Computed values

cubic tripotassium antimonide | r2SCAN | lowest optical phonon at the zone centre (negative if imaginary) 62.24 cm⁻¹
CdMn3Te4 [P-3m1, #164] | MACE-MPA-0 (machine-learned potential) | lowest optical phonon at the zone centre (negative if imaginary) 38.09 cm⁻¹
FeNbO4 [Cmmm] | MACE-MPA-0 (machine-learned potential) (remark: not the ground state) | lowest optical phonon at the zone centre (negative if imaginary) -105.0 cm⁻¹
Cu3AgCl4 [P-43m, #215] | PBEsol | lowest optical phonon at the zone centre (negative if imaginary) 29.75 cm⁻¹
CoNiGeSi [P21/m, #11] | PET-OMat-S (machine-learned potential) | lowest optical phonon at the zone centre (negative if imaginary) 117.6 cm⁻¹
TiIrRu2Si4 [Pm, #6] | SevenNet-l3i5 (machine-learned potential) | lowest optical phonon at the zone centre (negative if imaginary) 102.0 cm⁻¹
Ca3ZnS4 [Pm-3m] | PBEsol | lowest optical phonon at the zone centre (negative if imaginary) -136.5 cm⁻¹
Ge5Sn [P-62m, #189] | MACE-MPA-0 (machine-learned potential) | lowest optical phonon at the zone centre (negative if imaginary) 65.18 cm⁻¹
ZrO2 [P42/nmc] | LDA | lowest optical phonon at the zone centre (negative if imaginary) 143.0 cm⁻¹ | mean electronic relative permittivity 5.596 | long-wavelength refractive index (mean over directions) 2.365 | birefringence (extraordinary less ordinary index) -0.110; vs lab value: electronic permittivity 4.9 (tetragonal, orientation average); ZrO2 (phase not stated): size of the birefringence 0.07; ZrO2 (tetragonal, P42/nmc): refractive index 2.05 (film, visible region, approximate)
Cd2P2O7 (cadmium diphosphate) [C2/m, #12] | PBE | lowest optical phonon at the zone centre (negative if imaginary) 65.71 cm⁻¹
NiCu3 [Pm-3m, #221], in the PtCu3 lattice | LDA | lowest optical phonon at the zone centre (negative if imaginary) 149.8 cm⁻¹
Fe2CoCu [P2/m] | EAM (force field) | lowest optical phonon at the zone centre (negative if imaginary) 96.07 cm⁻¹
Ni4N (tetranickel nitride) [Pm-3m, #221] | r2SCAN | lowest optical phonon at the zone centre (negative if imaginary) 130.3 cm⁻¹
Pb2CGe [P-4m2, #115] | PET-OMat-S (machine-learned potential) | lowest optical phonon at the zone centre (negative if imaginary) 59.94 cm⁻¹
CuPt-ordered GaP0.5As0.5, +1.5% [11-20] uniaxial strain, lateral dimensions fixed | MACE-MPA-0+D3(BJ) (machine-learned potential) | lowest optical phonon at the zone centre (negative if imaginary) 73.18 cm⁻¹
CrCl3 (chromic chloride), two-dimensional (2D) nanosheet, biaxial in-plane strain ε = +3% | PBE | lowest optical phonon at the zone centre (negative if imaginary) 100.5 cm⁻¹